tetragonal Al$_{3}$P$_{2}$As in P$\bar{4}$m2 / r2SCAN / calculated band gap 1.7 eV
orthorhombic B$_{4}$P$_{3}$N in Imm2 / DD-RSH-CAM / calculated band gap 0.9 eV
orthorhombic Ba$_{3}$La in Pmm2, lattice parameters set to Ba$_{3}$Sr values / PBEsol / calculated band gap 0.0 eV
ZnSnO3 in Amm2 / HSE06 / calculated band gap 2.2 eV; vs experiment: ZnSnO3 (phase not stated): band gap 3.5 eV (1e+20 carriers per cm³)